First-principles data

## cubic Ca3SiN (Pm-3m)
PBEsol results
electron mean free path λ (300 K): 3.723 nm

## cubic TiNbMo2 (Fm-3m)
PBEsol results
electron mean free path λ (300 K): 5.254 nm

## rock-salt YS
PBEsol results
electron mean free path λ (300 K): 5.133 nm

## L12 LuAl3
PBEsol results
electron mean free path λ (300 K): 18.74 nm

## L12 ScGa3 (Pm-3m)
r2SCAN results
electron mean free path λ (300 K): 8.086 nm

## trigonal SrSn2Si2 (P-3m1)
r2SCAN results
remark: doubtful
electron mean free path λ (300 K): 10.55 nm

## face-centered cubic Pt
PBEsol results
electron mean free path λ (300 K): 5.828 nm

## hcp Zn
PBEsol results
electron mean free path λ (300 K): 18.57 nm

## AlB2-type LuB2 (P6/mmm)
PBEsol results
electron mean free path λ (300 K): 11.72 nm

## Ti (Fm-3m)
PBEsol results
electron mean free path λ (300 K): 1.627 nm

## B2 PdCu (Pm-3m)
PBEsol results
electron mean free path λ (300 K): 27.39 nm

## TaW2Nb (F-43m), on the lattice of TaW2Mo
r2SCAN results
remark: doubtful
electron mean free path λ (300 K): 11.61 nm